Calculated properties

crystal; space group; functional; remark; total magnetic moment per atom [Bohr magnetons per atom]
Na2PdSn; F-43m; r2SCAN+rVV10; -; 0.00
dysprosium borate (DyBO3); R-3c; r²SCAN; 4f moments left out; 0.00
MoNb3PbRbO12; Cm; r²SCAN; -; 0.00
Lu3Se4; C2/m; r2SCAN+rVV10; -; 0.00